Calculated properties

formula & symmetry & theory & result \\
\hline
Ho$_3$Fe$_4$Ge$_4$ & Immm & DFT-r2SCAN & E$_{form}$ -0.53 eV atom⁻¹ \\
Sc$_2$O (100) surface & I4$_1$/amd & DFT-r2SCAN & E$_{vac}$ − E$_F$ 2.65 eV \\